{"formula": "La4O4SeS2", "sg": "Amm2", "xc": "r2SCAN+rVV10", "bulk elastic modulus [GPa]": 87}
{"formula": "LaBi6RuO8(NO3)8", "sg": "Cm", "xc": "DFT-HSE06", "calculated smallest direct band-gap energy E_g,dir [eV]": 2.53}
{"formula": "Cs3Ga7Si6Sb4", "sg": "F-43m", "xc": "r2SCAN+rVV10", "calculated VBM–CBM gap [eV]": 0.6}
{"formula": "LuIn3O6", "sg": "I2_12_12_1", "xc": "the study of doping limits (r2SCAN, against HSE06's band edges)", "p-type Fermi level limit above E_v [eV]": 1.00, "n-type doping limit below the CBM [eV]": -1.42}
{"formula": "Pd3Cu2Au4Sn(010) slab", "sg": "Cmmm", "xc": "PET-MAD", "MLIP molecular adsorption energy of H2O (MLIP-relaxed structures) [eV]": -0.18}
{"formula": "Ti2MoSi2", "sg": "P4/mbm", "xc": "DFT-r2SCAN", "magnetic moment [μB/atom]": 0.0}
{"formula": "RuSbS", "sg": "P1", "case": "no spin", "measured": "RuSbS (arsenopyrite type, P21/c): density 7.76 g/cm³ (298 K, X-ray density)", "xc": "r2SCAN+rVV10", "density ρ [g/cm^3]": 7.31, "cohesive energy (E_coh) [eV per atom]": 4.40, "Fermi-level density of states [per eV per atom]": 0.096}
{"formula": "Y6O6(CN2)2Se", "sg": "P-3m1", "xc": "DFT-r2SCAN", "electronic part of the relative permittivity at the r²SCAN level": 4.18}
{"formula": "Pt7RhO15F", "sg": "R3", "xc": "B3LYP", "volume per atom [Å³/atom]": 10}
{"formula": "PdPtCdBi", "sg": "Cmcm", "xc": "DFT-r2SCAN", "shear elastic modulus [GPa]": 30, "elastic modulus [GPa]": 83}
{"formula": "Li7Cd5GaGe3O16", "sg": "P1", "xc": "DFT-r2SCAN", "calculated VBM–CBM gap [eV]": 2.3}
{"formula": "ZrH2CO5", "sg": "P-1", "xc": "a learned potential, on a structure that the potential relaxed and DFT didn't", "volume of the MLFF-optimized structure without DFT optimization [Å³/atom]": 8.38, "formation energy from a machine-learning potential on its own relaxed structure without DFT relaxation [eV per atom]": -2.062, "machine-learned force field energy above the hull of competing phases (MLFF-optimised geometry, not optimised by DFT) [meV per atom]": 72}
{"formula": "Mg2BeAsBr3", "sg": "P-3m1", "xc": "DFT-r2SCAN", "volume per atom [Å³/atom]": 23}
{"formula": "KGeTaO5", "sg": "P-1", "xc": "DFT-r2SCAN", "ΔE_f [eV per atom]": -2.5}
{"formula": "Sc3Al2N2", "sg": "I4/mmm", "xc": "DFT-r2SCAN", "density ρ [g/cm^3]": 3.60, "formation energy with respect to competing phases [meV per atom]": 107, "cohesive energy (E_coh) [eV per atom]": 5.49, "Fermi-level density of states [per eV per atom]": 0.20}
{"formula": "Ca2SnS4", "sg": "Pnma", "case": "sodium dopant on a calcium site (Na_Ca)", "xc": "the study of a defect (r2SCAN+rVV10, against HSE06's band edges, with one trapped carrier's self-interaction removed)", "ΔE_f of the defect at midgap under optimal growth conditions for its formation [eV]": 0.34}